elemental rhodium in Fm-3m, substrate-free layer, 0.76 nm thick, parallel to the (100) plane, 4 atomic planes, ordered array of 6.9 Cl adatoms per nm² on the upper surface, at 300 K, current flow in the [001] direction by PBEsol on rescaled r²SCAN geometries (remark: not checked against measurements) -> conductance per unit width in the ballistic limit (Fermi energy shifted by -0.2 eV) 17.1 G₀/nm, conductance per unit width in the ballistic limit (Fermi energy shifted by -0.1 eV) 16.2 G₀/nm, conductance per unit width in the ballistic limit (Fermi energy shifted by +0.1 eV) 13.5 G₀/nm, conductance per unit width in the ballistic limit (Fermi energy shifted by +0.2 eV) 13.3 G₀/nm
wolfram in Im-3m, substrate-free layer, 0.9 nm thick, parallel to the (110) plane, thickness 4 ML, temperature 300 K, current direction [1-1-1] by r²SCAN (remark: not checked against measurements) -> conductance per unit width in the ballistic limit (Fermi energy shifted by -0.2 eV) 15.2 G₀/nm, conductance per unit width in the ballistic limit (Fermi energy shifted by -0.1 eV) 15.1 G₀/nm, conductance per unit width in the ballistic limit (Fermi energy shifted by +0.1 eV) 14.8 G₀/nm, conductance per unit width in the ballistic limit (Fermi energy shifted by +0.2 eV) 16.0 G₀/nm
ruthenium monoaluminide in Pm-3m, substrate-free layer, 1.04 nm thick, parallel to the (100) plane, 7 atomic planes, Al termination on each side, ordered F adsorption on the top surface at 5.6 atoms nm⁻², [011] transport at 300 K by r²SCAN (remark: not checked against measurements) -> Sharvin conductance per unit width 11.7 G₀/nm, Sharvin conductance per unit area 0.866 ×10¹⁵ S/m², ballistic conductance per area normalized to the bulk value 0.636, conductivity normalised by its bulk value at the same constant τ 0.595, ballistic conductance normalised by that of the bare film for the same transport direction 1.16
WSi2 in I4/mmm, free-standing 2.97 nm thick (101) film, 30 atomic layers, both faces Si-terminated and cut 0.99 Å above the next W layer, 300 K, current along [010] by PBEsol + non-self-consistent spin-orbit coupling on rescaled r²SCAN geometries (remark: not checked against measurements) -> Sharvin conductance per unit width 10.3 G₀/nm, Sharvin conductance per unit area 0.270 ×10¹⁵ S/m², ballistic conductance per area normalized to the bulk value 2.06, conductivity normalised by its bulk value at the same constant τ 1.29
Cu in Fm-3m, free-standing 0.62 nm thick (111) film, 3 atomic layers, with 9 H atoms/nm² adsorbed in an ordered layer on the top face, 300 K, current along [10-1] by r²SCAN (remark: not checked against measurements) -> conductance per unit width in the ballistic limit (Fermi energy shifted by -0.2 eV) 6.21 G₀/nm, conductance per unit width in the ballistic limit (Fermi energy shifted by -0.1 eV) 5.66 G₀/nm, conductance per unit width in the ballistic limit (Fermi energy shifted by +0.1 eV) 5.15 G₀/nm, conductance per unit width in the ballistic limit (Fermi energy shifted by +0.2 eV) 5.79 G₀/nm
elemental ruthenium in P63/mmc, substrate-free layer, 3.05 nm thick, parallel to the (10-10) plane, conduction along [1-210] at 300 K, 26 layers of atoms, each face ending in Ru and cut 0.78 Å above the layer beneath by RPBE on rescaled r²SCAN geometries (remark: not checked against measurements; functionals differ widely on its moments) -> Sharvin conductance per unit width 48.4 G₀/nm, Sharvin conductance per unit area 1.22 ×10¹⁵ S/m², ballistic conductance per area normalized to the bulk value 0.849, conductivity normalised by its bulk value at the same constant τ 0.696, percentage of ballistic conductance carried by majority-spin electrons 50 %
iridium in Fm-3m, substrate-free layer, 0.67 nm thick, parallel to the (111) plane, 3 atomic planes, ordered array of 7.8 H adatoms per nm² on the upper surface, at 300 K, current flow in the [1-21] direction by r²SCAN (remark: not checked against measurements) -> conductance per unit width in the ballistic limit (Fermi energy shifted by -0.2 eV) 14.5 G₀/nm, conductance per unit width in the ballistic limit (Fermi energy shifted by -0.1 eV) 14.0 G₀/nm, conductance per unit width in the ballistic limit (Fermi energy shifted by +0.1 eV) 13.4 G₀/nm, conductance per unit width in the ballistic limit (Fermi energy shifted by +0.2 eV) 14.3 G₀/nm
Mo in Im-3m, free-standing 0.67 nm thick (110) film, 3 atomic layers, with 7.1 F atoms/nm² adsorbed in an ordered layer on the top face, 300 K, current along [001] by r²SCAN (remark: not checked against measurements) -> conductance per unit width in the ballistic limit (Fermi energy shifted by -0.2 eV) 10.6 G₀/nm, conductance per unit width in the ballistic limit (Fermi energy shifted by -0.1 eV) 9.37 G₀/nm, conductance per unit width in the ballistic limit (Fermi energy shifted by +0.1 eV) 9.16 G₀/nm, conductance per unit width in the ballistic limit (Fermi energy shifted by +0.2 eV) 10.2 G₀/nm
niobium monoarsenide in I41md, substrate-free layer, 0.59 nm thick, parallel to the (001) plane, 4-atomic-layer asymmetric slab, ordered F adsorption on the Nb-terminated top side at 8.3 × 10¹⁴ atoms/cm², 300 K, conduction along the high-conductance in-plane <100> axis by RPBE on rescaled r²SCAN geometries (remark: not checked against measurements; functionals differ widely on its moments) -> Sharvin conductance per unit width 5.42 G₀/nm, Sharvin conductance per unit area 0.708 ×10¹⁵ S/m², ballistic conductance per area normalized to the bulk value 13.2, conductivity normalised by its bulk value at the same constant τ 10.5, ballistic conductance normalised by that of the bare film for the same transport direction 1.97
rhodium aluminide in Pm-3m, substrate-free layer, 0.63 nm thick, parallel to the (110) plane, 3 atomic planes, ordered array of 8 H adatoms per nm² on the upper surface, at 300 K, current flow in the [001] direction by PBEsol on rescaled r²SCAN geometries (remark: not checked against measurements) -> Sharvin conductance per unit width 6.28 G₀/nm, Sharvin conductance per unit area 0.772 ×10¹⁵ S/m², ballistic conductance per area normalized to the bulk value 1.60, conductivity normalised by its bulk value at the same constant τ 1.27, ballistic conductance normalised by that of the bare film for the same transport direction 0.914
tantalum monophosphide in I41md, substrate-free layer, 1.16 nm thick, parallel to the (100) plane, thickness 7 ML, temperature 300 K, current direction [010] by r²SCAN (remark: not checked against measurements; magnetic here, unlike the bulk, perhaps spuriously) -> Sharvin conductance per unit width 3.36 G₀/nm, Sharvin conductance per unit area 0.224 ×10¹⁵ S/m², ballistic conductance per area normalized to the bulk value 4.39, conductivity normalised by its bulk value at the same constant τ 2.79, percentage of ballistic conductance carried by majority-spin electrons 50 %
dipalladium silicide in P-62m, substrate-free layer, 0.19 nm thick, parallel to the (0001) plane, 1 atomic layer, both faces Pd/Si-terminated and cut 1.75 Å above the next Pd/Si layer, 300 K, current along [1-100] by PBEsol + non-self-consistent spin-orbit coupling on rescaled r²SCAN geometries (remark: not checked against measurements) -> Sharvin conductance per unit width 2.85 G₀/nm, Sharvin conductance per unit area 1.14 ×10¹⁵ S/m², ballistic conductance per area normalized to the bulk value 3.33, conductivity normalised by its bulk value at the same constant τ 3.81
aluminium in Fm-3m, substrate-free layer, 0.69 nm thick, parallel to the (111) plane, 3 atomic planes, ordered array of 7.3 H adatoms per nm² on the upper surface, at 300 K, current flow in the [1-21] direction by r²SCAN (remark: not checked against measurements; the adsorbed layer is unstable against desorbing as molecules) -> Sharvin conductance per unit width 7.83 G₀/nm, Sharvin conductance per unit area 0.878 ×10¹⁵ S/m², ballistic conductance per area normalized to the bulk value 0.617, conductivity normalised by its bulk value at the same constant τ 0.392, ballistic conductance normalised by that of the bare film for the same transport direction 0.715
tantalum(III) nitride in P-6m2, substrate-free layer, 0.72 nm thick, parallel to the (0001) plane, 5 atomic layers, Ta-terminated on both sides, T = 300 K, transport along [11-20] by r²SCAN (remark: not checked against measurements; magnetic here, unlike the bulk, perhaps spuriously; functionals differ widely on its moments; another spin state competes) -> conductance per unit width in the ballistic limit (Fermi energy shifted by -0.2 eV) 9.10 G₀/nm, conductance per unit width in the ballistic limit (Fermi energy shifted by -0.1 eV) 7.33 G₀/nm, conductance per unit width in the ballistic limit (Fermi energy shifted by +0.1 eV) 5.44 G₀/nm, conductance per unit width in the ballistic limit (Fermi energy shifted by +0.2 eV) 4.86 G₀/nm
platinum in Fm-3m, substrate-free layer, 0.45 nm thick, parallel to the (111) plane, thickness 2 ML, temperature 300 K, current direction [1-21] by GGA-PBEsol (remark: not checked against measurements) -> Sharvin conductance per unit width 11.8 G₀/nm, Sharvin conductance per unit area 2.02 ×10¹⁵ S/m², ballistic conductance per area normalized to the bulk value 0.931, conductivity normalised by its bulk value at the same constant τ 0.868
elemental tantalum in Im-3m, substrate-free layer, 1.87 nm thick, parallel to the (110) plane, thickness 8 ML, temperature 300 K, current direction [001] by PBEsol + non-self-consistent spin-orbit coupling on rescaled r²SCAN geometries (remark: not checked against measurements) -> Sharvin conductance per unit width 40.6 G₀/nm, Sharvin conductance per unit area 1.70 ×10¹⁵ S/m², ballistic conductance per area normalized to the bulk value 0.910, conductivity normalised by its bulk value at the same constant τ 0.817